Simulation summary

Crystal & Case & Method & Remark & Result \\
\hline
cobalt substituted for silicon at the (110) twin boundary in MnP-structured NiSi & solute concentration at the boundary of 1 atom/0.68 nm² & r2SCAN & not checked against measurements; the fracture surfaces are metastable & Rice-Wang strengthening energy per solute atom (positive = strengthening, negative = embrittling), solute in its most stable site on either fracture surface 0.27 eV; change in work of separation per area, solute in the most favourable surface site on either side of the fracture 0.06 J/m²; solute segregation energy to the free surface of NiSi, substitutional bulk reference, most favourable site on either fracture surface (negative favours segregation) -0.56 eV \\
Al$_2$O$_3$ on InAs(001) with In termination & model's 6 O atoms bonded to four Al in the amorphous Al2O3 in a stack & PBEsol on HSE06 geometries & atoms' shifts narrowly missed their lab check; one small model of the interface & ⟨ΔE$_B$⟩ of O 1s (initial state, zero at the mean line inside the amorphous Al$_2$O$_3$) 0.26 eV; minimum initial-state O 1s core-level shift relative to the mean line inside the amorphous Al$_2$O$_3$ -0.31 eV; highest initial-state O 1s CLS from the average line in the interior of the amorphous Al$_2$O$_3$ 0.77 eV \\